DFT results

* MgAu2CoC (P4/mmm): r2SCAN meta-GGA density of states within about 0.2 eV of the Fermi energy 0.426 states/eV per atom, spin polarisation in the vicinity of the Fermi level -61.67 %, shear modulus (VRH average) 34.06 GPa, Hill-averaged Young's modulus 94.12 GPa, second-order elastic constant C$_{11}$ 200.7 GPa, second-order elastic constant C$_{12}$ 83.97 GPa
* NiAs-type AlP (P63/mmc), -1.5% biaxial strain in the (11-20) plane: WC density of states within about 0.2 eV of the Fermi energy 0.144 states/eV per atom
* orthorhombic GaIr$_{4}$Mn$_{3}$ (Pmmm, no. 47), -1.6% biaxial strain in the (001) plane: r2SCAN meta-GGA density of states within about 0.2 eV of the Fermi energy 0.702 states/eV per atom, spin polarisation in the vicinity of the Fermi level 22.49 %, largest local spin magnetic moment μ$_{spin}$ 3.404 μB
* AgAuCu3In (P3m1): HSE06 hybrid DFT density of states within about 0.2 eV of the Fermi energy 0.238 states/eV per atom
* rhombohedral LiO$_{6}$Pb$_{2}$Ti (R3, no. 146): TASK density of states within about 0.2 eV of the Fermi energy 0.283 states/eV per atom
* rhombohedral PtSr$_{2}$Zn (R3m, no. 160): rMS-RPBEl density of states within about 0.2 eV of the Fermi energy 0.564 states/eV per atom
* rhombohedral Cd$_{3}$In$_{4}$ (R-3m, no. 166), at 1.5 GPa: optB88-vdW density of states within about 0.2 eV of the Fermi energy 0.429 states/eV per atom
* SrLa2Zn3Ag3 (P-62m): GGA-PBEsol density of states within about 0.2 eV of the Fermi energy 0.745 states/eV per atom
* cubic Ag$_{3}$CrTe$_{4}$ (P-43m, no. 215), on the lattice of CrAg3Se4: GGA-PBEsol density of states within about 0.2 eV of the Fermi energy 0.398 states/eV per atom, spin polarisation in the vicinity of the Fermi level 76.80 %, largest local spin magnetic moment μ$_{spin}$ 1.853 μB
* rhombohedral Ga$_{2}$S$_{2}$Te (R-3m, no. 166), -1% biaxial strain in the (0001) plane: TM density of states within about 0.2 eV of the Fermi energy 0.230 states/eV per atom
* HfZrTaSe6 (P3m1): rev-vdW-DF2 density of states within about 0.2 eV of the Fermi energy 0.334 states/eV per atom
* rhombohedral Ga$_{4}$PtRu$_{3}$ (R-3m, no. 166): r2SCAN meta-GGA density of states within about 0.2 eV of the Fermi energy 0.275 states/eV per atom
* Ni3AgSn2Sb (Cm), +1.5% biaxial strain in the (100) plane: GGA-PBEsol density of states within about 0.2 eV of the Fermi energy 0.463 states/eV per atom, E$_{strain}$ 3.579 meV per atom, mean biaxial stress (tension positive) 2.213 GPa
* tetragonal Co$_{4}$Mo$_{2}$TaTi (P-4m2, no. 115): GGA-PBEsol density of states within about 0.2 eV of the Fermi energy 0.996 states/eV per atom
* double perovskite Pb2FeMoO6: r2SCAN meta-GGA density of states within about 0.2 eV of the Fermi energy 0.191 states/eV per atom, spin polarisation in the vicinity of the Fermi level -100 %, largest local spin magnetic moment μ$_{spin}$ 3.937 μB
* trigonal Ga$_{2}$SSb$_{2}$Se$_{5}$ (P-3m1, no. 164), -0.5% uniaxial strain along [11-20]: r2SCAN+D3(BJ) density of states within about 0.2 eV of the Fermi energy 0.132 states/eV per atom, E$_{strain}$ 0.146 meV per atom, axial stress under uniaxial loading (tensile positive) -0.411 GPa
* tetragonal Al$_{4}$CuIr$_{5}$ (P4/mmm, no. 123), -1.5% biaxial strain in the (001) plane, other dimensions held: HSE06 hybrid DFT density of states within about 0.2 eV of the Fermi energy 0.151 states/eV per atom
* rhombohedral Nb$_{5}$Ta$_{3}$ (R32, no. 155): GGA-PBEsol density of states within about 0.2 eV of the Fermi energy 1.399 states/eV per atom
* tetragonal Fe$_{2}$La$_{2}$O$_{3}$S$_{2}$ (I4/mmm, no. 139), no spin: AM05 density of states within about 0.2 eV of the Fermi energy 1.080 states/eV per atom
* rhombohedral In$_{2}$ScTe$_{4}$ (R-3m, no. 166): optB88-vdW density of states within about 0.2 eV of the Fermi energy 0.499 states/eV per atom
* ScPd3B (Pm-3m), on the lattice of LaPd3B: HISS density of states within about 0.2 eV of the Fermi energy 0.495 states/eV per atom, shear modulus (VRH average) 7.60 GPa, Hill-averaged Young's modulus 22.12 GPa, second-order elastic constant C$_{11}$ 128.6 GPa, second-order elastic constant C$_{12}$ 57.55 GPa, second-order elastic constant C$_{44}$ 0.44 GPa
* beta-Sn (I41/amd), +1.2% uniaxial strain along [001]: r2SCAN meta-GGA density of states within about 0.2 eV of the Fermi energy 0.445 states/eV per atom, mean Fermi speed 13.06 10⁵ m/s, E$_{strain}$ 0.637 meV per atom, axial stress under uniaxial loading (tensile positive) 0.761 GPa
* Pd3Pt2Fe3 (R-3m), on the lattice of Co3Pt2Fe3: r2SCAN meta-GGA density of states within about 0.2 eV of the Fermi energy 0.561 states/eV per atom, spin polarisation in the vicinity of the Fermi level -48.14 %, largest local spin magnetic moment μ$_{spin}$ 3.215 μB
* Mn2TiS4 (Cm), -0.8% biaxial strain in the (001) plane: WC density of states within about 0.2 eV of the Fermi energy 0.629 states/eV per atom, spin polarisation in the vicinity of the Fermi level -2.56 %, largest local spin magnetic moment μ$_{spin}$ 4.157 μB